formula; case; method; remark; ⁷¹Ga C_Q [MHz]; EFG asymmetry parameter η
a-InGaZnO4 (cooling rate 3 K/ps); "Ga atom (neighbours O at 1.84, 1.84, 1.86 and 1.90 Å; nearest metal Zn at 3.08 Å; 3.13 Å from the defect) at an O vacancy (charge +2; the missing O was bonded to 1 Ga and 2 Zn; nearest metals Ga at 2.0 Å, Zn at 2.1 Å, Zn at 2.7 Å, Ga at 3.1 Å and Ga at 3.1 Å)"; LAK on r2SCAN geometries; "such values missed their lab check; a learned potential made the glass; the structure isn't a minimum in HSE06; includes a lasting rearrangement of the glass; the sign means little, as η is near 1"; -10.5; 0.94